DFT results

When a neutral Y antisite on the Al site (Y(Al)) in YNb₂Al₄ (I4/mmm, tetragonal) (28-atom cell, from the pure elements) is calculated with OFR2 (remark: doubtful: it includes the strain energy of another functional's geometry), the formation energy is 2.31 eV.
When Hf₂SeTe₃ (Pm, monoclinic) is calculated with DFT-LDA, the density of states within about 0.2 eV of the Fermi level is 0.202 states/eV per atom.